Simulation summary

bare W(110) surface, inhibitor layer of octylphosphonic acid (bound by OctPO3H2 → PC8H18O3* + ½ H2), supercell area of 1.48 nm² by r2SCAN+rVV10 (remark: this method missed its lab check on layers' densities and losses; its electronic state is in doubt) → θ_sat, until sites run out or further molecules gain over 2.0 eV less than the first 5.4 molecules per nm²
clean TiN(100), inhibitor layer of dichlorodimethylsilane (bound by SiMe2Cl2 → SiC2H6Cl* + Cl*), supercell area of 1.78 nm² by r2SCAN+rVV10 (remark: this method missed its lab check on layers' densities and losses; its electronic state is in doubt) → θ_sat, until sites run out or further molecules gain over 0.5 eV less than the first 1.7 molecules per nm²